First-principles data

We ran r2SCAN+rVV10 on trigonal Bi2Ge2Te5 and found that its real part of the dielectric constant at a wavelength of 633 nm is 13 and its ε″(633 nm) is 55.
When ZrTiO4 (space group P21212) is calculated with DFT (r2SCAN), the electron effective mass for density of states calculations is 5.1 mₑ, the effective density of states at the conduction band edge at 300 K is 2.9e+20 cm^-3, the energy distance from the lowest conduction band to the next is 0.06 eV, the effective mass of holes is 3.1 mₑ, the density-of-states mass md* for holes is 4.7 mₑ and the effective density of states at the valence band edge at 300 K is 2.6e+20 cm^-3.